Simulation summary

Formula	Symmetry	Case	observed	Theory	Remark	Result
Zr2Ni	#140	-	-	GGA-PBEsol	-	room-temperature resistivity 65.8 uOhm cm
D022 TiAl3	I4/mmm	+1.5% biaxial strain in the (001) plane	-	EAM (force field)	doubtful: it relaxed to a cell whose proportions differ from the given one's by over 8%; without LO-TO splitting	ω_max(Γ) 383 1/cm
CdZnS2	P-4m2	-	-	PET-OMAD-S+D3(BJ) (machine-learned potential)	-	mean atomic volume 21.2 Å³ per atom
zinc-blende LiI	F-43m	-	LiI (NaCl type, Fm-3m): formation enthalpy = -64.6 kcal/mol (298 K)	GGA-PBEsol	-	formation energy -1.38 eV/atom